Calculated properties

Crystal; Symmetry; System; Theory; Remark; Surface formation energy [J/m²]
Fe9Sc2Ho; R-3m, no. 166; (11-20) face; r2SCAN; -; 2.05
ordered GeSe0.5S0.5; Pmc21, no. 26; (001) face; r2SCAN+rVV10; -; 0.26
Ca2Au2Bi; P4/mbm; (211) surface; r2SCAN+rVV10; -; 0.80
Ir4Ni3Ta; I4/mmm, no. 139; (116) face; r2SCAN; -; 2.52
Si2Te; I-42m, no. 121; (310) face; r2SCAN+rVV10; -; 0.67
iridarsenite (IrAs2); P21/c, no. 14; (001) face; r2SCAN; -; 1.32
hcp Re; P63/mmc; (0001) surface; r2SCAN; -; 2.77
rock-salt VH; Fm-3m, no. 225; (111) face; r2SCAN; -; 0.79
GaCuTeSe; Cc, no. 9; (110) face; r2SCAN; -; 0.43
W2B; I4/mcm, no. 140; (112) face; r2SCAN; -; 3.56
Cd4OS3; Pmn21; (110) surface; r2SCAN; -; 0.46
NaAcS2; I41/amd; (102) surface; r2SCAN; perhaps lowered by a distortion; 0.53
In3AgSc4; P4/mmm, no. 123; (214) face; r2SCAN; -; 1.20
NbSe3; P21/m, no. 11; (102) face; r2SCAN+rVV10; -; 0.25
ZrMo2O8; Pmn21; (120) surface; r2SCAN; -; 0.59
Ga2Ir3La; P6/mmm, no. 191; (20-21) face; r2SCAN; -; 1.60
TcNb3In4Bi8O28; P1, no. 1; (010) face; r2SCAN; perhaps lowered by a distortion; 0.76
GaNbOs2; Fm-3m, no. 225; (210) face; r2SCAN; -; 2.98
Sn2Zn2As3P; C2, no. 5; (210) face; r2SCAN+rVV10; -; 0.88
Au2BaO4; I41/a, no. 88; (110) face; r2SCAN; may be polar; 1.39
Mo2ThGe2C; P4/mmm, no. 123; (103) face; r2SCAN+rVV10; -; 1.92
GaMg2CuS4; I-42m, no. 121; (101) face; r2SCAN; -; 0.67
ScPtAl; Pnma; (001) surface; r2SCAN; -; 1.72
Ca8N5; F-43m, no. 216; (211) face; r2SCAN+rVV10; -; 0.92